{"formula": "amorphous SiSrAlON (30.7 at.% Si, 6.1 at.% Sr, 4.1 at.% Al, 30.1 at.% O and 29 at.% N)", "xc": "r²SCAN+rVV10", "remark": "a learned potential made the glass", "density [g/cm³]": 3.064, "Young's modulus [GPa]": 127, "mean coordination of the cations": 4.43, "mean bond length [Å]": 1.931, "formation energy [eV/atom]": -2.07}
{"formula": "amorphous Fe–Co–P (56 at.% Fe, 20 at.% Co and 24 at.% P)", "xc": "DFT (r2SCAN)", "remark": "a learned potential made the glass", "density [g/cm³]": 7.256, "mean coordination": 12.0, "mean bond length [Å]": 2.535, "formation energy [eV/atom]": -0.157}
{"formula": "amorphous hafnium tantalum lutetium oxide (Ta/(Hf+Ta+Lu) = 0.38, Lu/(Hf+Ta+Lu) = 0.16)", "xc": "r²SCAN+rVV10", "remark": "a learned potential made the glass", "density [g/cm³]": 8.723, "Young's modulus [GPa]": 119, "mean coordination of the cations": 6.14, "mean bond length [Å]": 2.079, "formation energy [eV/atom]": -3.45}
{"formula": "amorphous La54Zr46 oxide", "xc": "r²SCAN+rVV10", "remark": "a learned potential made the glass", "density [g/cm³]": 5.904, "Young's modulus [GPa]": 102, "mean coordination of the cations": 6.58, "mean bond length [Å]": 2.328, "formation energy [eV/atom]": -3.72}
{"formula": "amorphous SiZrON (31.9 at.% Si, 8.5 at.% Zr, 17.3 at.% O and 42.3 at.% N)", "xc": "r²SCAN+rVV10", "remark": "a learned potential made the glass", "density [g/cm³]": 3.515, "Young's modulus [GPa]": 171, "mean coordination of the cations": 4.32, "mean bond length [Å]": 1.833, "formation energy [eV/atom]": -1.68}
{"formula": "amorphous SiYON (37.9 at.% Si, 2 at.% Y, 22.8 at.% O and 37.3 at.% N)", "xc": "r²SCAN+rVV10", "remark": "a learned potential made the glass", "density [g/cm³]": 3.018, "Young's modulus [GPa]": 181, "mean coordination of the cations": 4.12, "mean bond length [Å]": 1.759, "formation energy [eV/atom]": -1.73}
{"formula": "amorphous silicon boron aluminum zirconium oxide (B/(Si+B+Al+Zr) = 0.26, Al/(Si+B+Al+Zr) = 0.08, Zr/(Si+B+Al+Zr) = 0.08)", "xc": "r²SCAN+rVV10", "remark": "a learned potential made the glass", "density [g/cm³]": 2.466, "Young's modulus [GPa]": 57.6, "mean coordination of the cations": 3.90, "mean bond length [Å]": 1.637, "formation energy [eV/atom]": -2.91}
{"formula": "amorphous Co–Fe–B (69 at.% Co, 18 at.% Fe and 13 at.% B)", "xc": "DFT (r2SCAN)", "remark": "a learned potential made the glass", "density [g/cm³]": 8.315, "mean coordination": 12.3, "mean bond length [Å]": 2.454, "formation energy [eV/atom]": 0.0461}
{"formula": "amorphous Ni50Au22La18P10", "xc": "DFT (r2SCAN)", "remark": "a learned potential made the glass", "density [g/cm³]": 9.902, "mean coordination": 11.0, "mean bond length [Å]": 2.806, "formation energy [eV/atom]": -0.458}
{"formula": "amorphous Si52La38Ti10 oxide", "xc": "r²SCAN+rVV10", "remark": "a learned potential made the glass", "density [g/cm³]": 4.326, "Young's modulus [GPa]": 81.9, "mean coordination of the cations": 5.35, "mean bond length [Å]": 2.116, "formation energy [eV/atom]": -3.35}
{"formula": "amorphous titanium bismuth oxide (Bi/(Ti+Bi) = 0.44)", "xc": "r²SCAN+rVV10", "remark": "a learned potential made the glass", "density [g/cm³]": 6.482, "Young's modulus [GPa]": 85.4, "mean coordination of the cations": 5.71, "mean bond length [Å]": 2.124, "formation energy [eV/atom]": -2.54}
{"formula": "amorphous Zn-In-O (cation ratio Zn:In = 54:46)", "xc": "r²SCAN+rVV10", "remark": "a learned potential made the glass", "density [g/cm³]": 6.273, "Young's modulus [GPa]": 99.0, "mean coordination of the cations": 4.79, "mean bond length [Å]": 2.076, "formation energy [eV/atom]": -1.65}
{"formula": "amorphous zinc tungsten tin oxide (W/(Zn+W+Sn) = 0.19, Sn/(Zn+W+Sn) = 0.12)", "xc": "r²SCAN+rVV10", "remark": "a learned potential made the glass", "density [g/cm³]": 6.229, "Young's modulus [GPa]": 84.5, "mean coordination of the cations": 4.73, "mean bond length [Å]": 1.967, "formation energy [eV/atom]": -1.81}
{"formula": "amorphous tantalum bismuth oxide (Bi/(Ta+Bi) = 0.2)", "xc": "r²SCAN+rVV10", "remark": "a learned potential made the glass", "density [g/cm³]": 7.810, "Young's modulus [GPa]": 82.6, "mean coordination of the cations": 5.67, "mean bond length [Å]": 2.033, "formation energy [eV/atom]": -2.78}
{"formula": "amorphous Zn74Si14W12 oxide", "xc": "r²SCAN+rVV10", "remark": "a learned potential made the glass", "density [g/cm³]": 5.508, "Young's modulus [GPa]": 85.9, "mean coordination of the cations": 4.39, "mean bond length [Å]": 1.922, "formation energy [eV/atom]": -1.97}
{"formula": "amorphous Ge–Te–Se (40 at.% Ge, 36 at.% Te and 24 at.% Se)", "xc": "r²SCAN+rVV10", "remark": "a learned potential made the glass", "density [g/cm³]": 5.103, "Young's modulus [GPa]": 24.7, "mean coordination": 2.81, "mean bond length [Å]": 2.573, "formation energy [eV/atom]": -0.0369}
{"formula": "amorphous Ge–Se (41 at.% Ge and 59 at.% Se)", "xc": "r²SCAN+rVV10", "remark": "a learned potential made the glass", "density [g/cm³]": 4.482, "Young's modulus [GPa]": 21.2, "mean coordination": 2.79, "mean bond length [Å]": 2.423, "formation energy [eV/atom]": -0.171}
{"formula": "amorphous silicon potassium sodium oxide (K/(Si+K+Na) = 0.3, Na/(Si+K+Na) = 0.14)", "xc": "r²SCAN+rVV10", "remark": "a learned potential made the glass", "density [g/cm³]": 2.338, "Young's modulus [GPa]": 44.0, "mean coordination of the cations": 4.90, "mean bond length [Å]": 2.229, "formation energy [eV/atom]": -2.75}
{"formula": "amorphous Si–Sb–Te (16 at.% Si, 52 at.% Sb and 32 at.% Te)", "xc": "r²SCAN+rVV10", "remark": "a learned potential made the glass", "density [g/cm³]": 5.526, "Young's modulus [GPa]": 28.8, "mean coordination": 2.93, "mean bond length [Å]": 2.768, "formation energy [eV/atom]": 0.0799}
{"formula": "amorphous germanium lead oxide (Pb/(Ge+Pb) = 0.37)", "xc": "r²SCAN+rVV10", "remark": "a learned potential made the glass", "density [g/cm³]": 5.759, "Young's modulus [GPa]": 39.0, "mean coordination of the cations": 4.56, "mean bond length [Å]": 2.081, "formation energy [eV/atom]": -1.64}
{"formula": "amorphous Sn–As–Sb–Se (15 at.% Sn, 20 at.% As, 35 at.% Sb and 30 at.% Se)", "xc": "r²SCAN+rVV10", "remark": "a learned potential made the glass", "density [g/cm³]": 5.646, "Young's modulus [GPa]": 28.7, "mean coordination": 2.99, "mean bond length [Å]": 2.729, "formation energy [eV/atom]": -0.0763}
{"formula": "amorphous W–Mo–Ti–B (32 at.% W, 18 at.% Mo, 10 at.% Ti and 40 at.% B)", "xc": "DFT (r2SCAN)", "remark": "a learned potential made the glass", "density [g/cm³]": 11.68, "mean coordination": 11.4, "mean bond length [Å]": 2.583, "formation energy [eV/atom]": -0.119}
{"formula": "amorphous Ge–Se (29 at.% Ge and 71 at.% Se)", "xc": "r²SCAN+rVV10", "remark": "a learned potential made the glass", "density [g/cm³]": 4.091, "Young's modulus [GPa]": 13.7, "mean coordination": 2.58, "mean bond length [Å]": 2.377, "formation energy [eV/atom]": -0.179}
{"formula": "amorphous tin zinc hafnium indium oxide (Zn/(Sn+Zn+Hf+In) = 0.24, Hf/(Sn+Zn+Hf+In) = 0.14, In/(Sn+Zn+Hf+In) = 0.11)", "xc": "r²SCAN+rVV10", "remark": "a learned potential made the glass", "density [g/cm³]": 6.870, "Young's modulus [GPa]": 123, "mean coordination of the cations": 5.54, "mean bond length [Å]": 2.071, "formation energy [eV/atom]": -2.02}